| compound | case | theory | remark | projectile depth at 0.1 fs [angstrom] | projectile depth at 1 fs [angstrom] | projectile depth at 1.9 fs [angstrom] | projectile depth at 2.9 fs [angstrom] | projectile depth at 4 fs [angstrom] | projectile depth at 4.6 fs [angstrom] |
|---|---|---|---|---|---|---|---|---|---|
| β-Si3N4(0001) (clean, reconstructed surface) | one impact of a neutral 25 eV H atom, along the surface normal, targeted 0.1 Å off the highest Si atom, path 0.10 Å from Si (0.6 Å below the top) and 1.66 Å from N (at the top), 0 K slab, depth zero at the host's highest atom, positive downward | r2SCAN molecular dynamics | the pseudopotentials make the closest collision's repulsion too low; one trajectory, not a mean | -2.46 | -1.83 | -1.20 | -0.57 | -0.05 | -0.16 |